Calculated properties

## amorphous Si3N4 with 4.3 NH2 and 4.3 NH per nm², reaction N-H* + Mo(NtBu)2(NMe2)2 → N-Mo(NtBu)2(NMe2)* + HNMe2 (Mo(NtBu)2(NMe2)2 = bis(tert-butylimido)bis(dimethylamido)molybdenum) at a full inhibitor layer of acetic acid (bound by AcOH + NH2* → C2H3O2* + NH3; 4.3 per nm²), less one molecule per cell,, 1.16 nm² cell, gas at 10 Pa
transition-state theory on rev-vdW-DF2//r2SCAN+rVV10 results
remark: not checked against measurements; an unconfirmed saddle; its edge-sharing tetrahedra may be unusually reactive; one patch of a glass that a learned potential made; the slab has a lower form; with estimated vibrations
Arrhenius activation energy of the reaction from the adsorbed state (250 °C): 1.74 eV
log10 of the rate constant of the reaction from the adsorbed state in s⁻¹ (250 °C): -7.4
log10 of the reverse rate constant in s⁻¹ (250 °C): 10.0
log10 of the reaction probability per collision (250 °C): -20.2

## amorphous La2O3, reaction La-O + HF → La-F + H-O of one molecule with one La-O bond, at one 2.48 Å bond picked as typical, with the attacked La bonded to 7 O, and the leaving O to 4 La at angles of 93°, 98° and 103° to the bond
PBE0-D3(BJ) on r2SCAN+rVV10 geometries results
remark: the same calculation in r2SCAN+rVV10 missed its lab check on reaction energies; a learned potential made the glass; other bonds change too; the search is unsure in glasses with a metal; the molecule falls apart with no barrier; the attacked bond doesn't fully break
reaction energy (from the free gas and the empty glass, negative if favourable): -1.25 eV

## In-Ga-Zn oxide (amorphous, 5:1:3 metal atomic ratio), O atom (neighbours Zn at 1.84 Å (which has 3 O), Zn at 2.01 Å (5 O), In at 2.18 Å (6 O), In at 2.22 Å (6 O); 3.13 Å from the defect) at an O vacancy (charge +2; the missing O was bonded to 1 Ga and 2 Zn; nearest metals Zn at 2.4 Å, Zn at 2.5 Å, Ga at 2.7 Å, In at 2.9 Å and Ga at 3.4 Å)
HSE06 on r2SCAN geometries results
remark: such values missed their lab check; a learned potential made the glass; the sign means little, as η is near 1
quadrupole coupling C_Q of ¹⁷O: 3.43 MHz
field-gradient asymmetry η: 0.80

## Al(acac)(CH3)2 adsorbed on Al-terminated θ-CuAl2(001), acac: acetylacetonate
RPBE//rev-vdW-DF2 results
remark: the same calculation in rev-vdW-DF2 missed its lab check
adsorption energy (negative if bound): -0.24 eV
formation energy (against Al(s), CH4(g), H2O(g) and H2(g)): 5.55 eV

## amorphous HfO2 with 6.7 OH per nm², MoCl5 adsorbed on a full inhibitor layer of ethanol (bound by EtOH + OH* → C2H5O* + H2O; 5.9 per nm²), less one molecule per cell,, 1.19 nm² cell, gas at 10 Pa
transition-state theory on HSE06-D3(BJ)//r2SCAN+rVV10 results
remark: not checked against measurements; its electronic state is in doubt; one patch of a glass that a learned potential made; the adsorbed precursor has a lower state, perhaps behind a barrier; with estimated vibrations
log10 of the equilibrium fractional coverage by the intact molecule, ignoring reactions (400 °C): -7.8

## amorphous indium-zinc oxide (1:1 In:Zn), O atom (bonded to 3 In; to 3 In and 1 Zn without the defect; 2.98 Å from the defect) at an O vacancy holding one H (charge -1; as H on metal; the missing O was bonded to 2 In and 1 Zn; nearest metals In at 1.6 Å, In at 1.8 Å, Zn at 2.3 Å, In at 3.2 Å and In at 3.3 Å)
DFT (r2SCAN) results
remark: not checked against measurements; a learned potential made the glass; the structure isn't a minimum in HSE06; it may ionize in a larger cell; metals trap two of the electrons, and in HSE06 such forms are almost never as stable as charge +1; without the cell's charged background, about 0.2 eV higher per unit of positive charge; with the core hole its sign may differ
initial-state O 1s binding-energy shift (relative to its element's mean in the defect-free film): -0.15 eV
initial-state O 1s binding-energy shift (relative to the same atom without the defect): -0.27 eV

## 5-layer stack of BN in Ab Ba Ac Cb Bc stacking, bottom-up stacking notation, uppercase anions
rev-vdW-DF2 results
remark: not checked against measurements
spacing between the facing atomic planes of layers 1 and 2 (from the bottom): 3.284 Å
spacing between the facing atomic planes of layers 2 and 3 (from the bottom): 3.259 Å
spacing between the facing atomic planes of layers 3 and 4 (from the bottom): 3.262 Å
spacing between the facing atomic planes of layers 4 and 5 (from the bottom): 3.288 Å

## amorphous In-Ga-Zn oxide (In:Ga:Zn = 2:1:1), O atom (neighbours Ga at 1.85 Å (which has 4 O), In at 2.14 Å (5 O), In at 2.16 Å (4 O), In at 2.62 Å (6 O); 2.67 Å from the defect) at interstitial H (charge -1; as H on metal; nearest metals In at 1.9 Å, In at 1.9 Å, In at 2.9 Å, Zn at 3.3 Å and Ga at 3.4 Å)
HSE06 ΔSCF on r2SCAN geometries results
remark: not checked against measurements; a learned potential made the glass; usually not the lowest form at this charge; without the cell's charged background, about 0.2 eV higher per unit of positive charge
core-level O 1s binding-energy shift (relative to its element's mean in the defect-free film): 0.07 eV